DFT results

[transition-state theory on optB88-vdW//r²SCAN+rVV10] amorphous SiO2 with 4.1 OH per nm², reaction O-H* + Si2Cl6 → O-Si(SiCl3)Cl2* + HCl at a full inhibitor layer of (dimethylamino)trimethylsilane (bound by SiMe3(NMe2) + H* → SiC3H9* + C2H7N; 2.8 per nm²), 1.45 nm² cell, gas at 10 Pa (remark: not checked against measurements; one patch of a glass that a learned potential made; the slab has a lower form; with estimated vibrations): base-10 logarithm of the per-site net rate in s⁻¹ at 250 °C, assuming no competing reactions = -19.5, base-10 logarithm of the per-site net rate in s⁻¹ at 400 °C, assuming no competing reactions = -15.5, base-10 logarithm of the per-site net rate in s⁻¹ at 550 °C, assuming no competing reactions = -12.9
[transition-state theory on optB88-vdW//r²SCAN+rVV10] Si(100)-2×1:H, with a single H on every dimer atom, reaction Si-H* + GeH4 → Si-GeH3* + H2, surface cell area 1.18 nm², p = 10 Pa (remark: r2SCAN+rVV10 missed its lab check on sticking probabilities; a lower path may exist; an upper limit; with estimated vibrations): base-10 logarithm of the per-site net rate in s⁻¹ at 150 °C, assuming no competing reactions = -20.6, base-10 logarithm of the per-site net rate in s⁻¹ at 250 °C, assuming no competing reactions = -16.3, base-10 logarithm of the per-site net rate in s⁻¹ at 350 °C, assuming no competing reactions = -13.2, base-10 logarithm of the per-site net rate in s⁻¹ at 450 °C, assuming no competing reactions = -11.0